Calculated properties

Sc<sub>2</sub>RuSn in Fm-3m by r2SCAN meta-GGA => average volume per atom 19 Å³ per atom
Sr5Ir4As4Br2F4 in P4/nmm by r2SCAN+rVV10 => average volume per atom 20 Å³ per atom
K<sub>2</sub>BeTiO<sub>4</sub> in I-4 by r2SCAN+rVV10 => average volume per atom 14 Å³ per atom
Al2Te3 in P21/c by r2SCAN+D4 => average volume per atom 34 Å³ per atom